Computed values

[r2SCAN] PtAl4Ge in P4/mmm, (101) surface, 13.8 Å film: surface energy = 1.0 J/m²
[r2SCAN] Tl3In3Ga2C6 in Pm (remark: doubtful: the cell and its end members may not have kept one structure): energy of mixing from In3Ga5C6 and Tl5In3C6 in the Pm structure = 42.89 meV/atom
[r2SCAN] Ga4As3Bi in P-43m, Sn substituting for Bi, 1 in 4: calculated gap between filled and empty levels = 0.000 eV
[HSEsol] MoSn5 in I4/mcm, (1 0 0) face, film thickness 10.7 Å: calculated band gap = 0.0 eV
[HSE06] PdCu in R-3m, neutral vacant Cu site, 32-site supercell: density of states within about 0.4 eV of the Fermi level = 0.321 states/eV per atom
[LDA] MoOI3Cl in Cm: volume = 25 Å³ per atom
[r2SCAN] ScIrAl2 in Cmcm, (001) surface, 14.0 Å film: work function = 4.1 eV
[HSE06] MgZr in P4/nmm: density of states within about 0.2 eV of the Fermi level = 0.502 states/eV per atom, mean Fermi velocity = 4.981 10⁵ m/s
[r2SCAN] TiTaSi, (100)-oriented slab, ~11 Å thick, indexed on the ordered crystal's axes, outermost Ti replaced by Hf: work function = 4.1 eV
[r2SCAN] TiNiSi in P-62m, (10-10) face, film thickness 10.5 Å: mean distance to the nearest neighbour = 2.406 Å, distance between the film's outermost nuclei = 9.408 Å, shortest distance between two atoms = 2.308 Å
[SCAN+rVV10] Nb5S2 in I4/mmm, (1 1 0) face, film thickness 11.8 Å: work function = 4.2 eV
[PET-OMat-S (machine-learned potential)] BaRhPtIn2 in P4/nmm: lowest optical phonon at the zone centre (negative if imaginary) = 37.86 cm⁻¹
[PBEsol] SrLa2SnO6 in R3: electron effective mass = 0.48 electron masses
[PBEsol] Cu5Zn6 in Immm, (0 1 0) face, film thickness 9.4 Å (remark: doubtful): density of states within about 0.2 eV of the Fermi level = 0.307 states/eV per atom
[r2SCAN+SOC] ordered NbNiGe0.5Si0.5 in P4mm, Ti substituting for Nb (next to 4 Ge, 4 Nb, 4 Ni and 1 Si), 1 of 8 replaced: density of states within about 0.4 eV of the Fermi level = 0.694 states/eV per atom
[r2SCAN+rVV10+SOC] ScIn2N3 in Immm, (0 1 0) face, film thickness 7.0 Å: electron affinity = 3.4 eV
[mBEEF] MnAsSe4 in P-1: calculated band gap = 0.0 eV
[HSE06] SrGe2 in Pnma, neutral vacant Sr site (11-fold site), germanium-rich, 24 atoms/cell: formation energy = 2.6 eV
[HSE06] Ta2MoCo8Ni in P3m1, neutral vacant Co site (next to 6 Co, 2 Mo, 1 Ni and 3 Ta), 36-site supercell: largest spin moment on one atom = 2.050 μB
[GFN1-xTB (tight binding)] NbW2MoS8 in Pmm2: density of states within about 0.4 eV of the Fermi level = 0.391 states/eV per atom
[HSE06] Cs3RbBr4F4 in Amm2: volume = 31 Å³ per atom
[HSE06+D3(BJ)] HfTaTi2Se8 in C2/m: density of states within about 0.4 eV of the Fermi level = 0.256 states/eV per atom
[BEEF-vdW] Ag10Zn2AsP in I4/mmm: density of states within about 0.4 eV of the Fermi level = 0.308 states/eV per atom, energy of mixing from Ag5ZnP and Ag5ZnAs in the P4/mmm structure = 0.707 meV/atom
[r2SCAN] Li2BaSiTe4 in I-42m, (100) surface, 7.5 Å film: electron affinity = 3.8 eV